Computed values

Within r²SCAN+U, FeVO4 (Cmcm) (element: Li) is found to have a mean binding energy of Li in the voids of 3.03 eV per atom, a mean voltage on filling with Li of 3.03 V, a swelling on filling with Li of 7.7 %, a Li atoms taken up per formula unit of 1 and an energy above rivals once filled with Li of 12 meV per atom.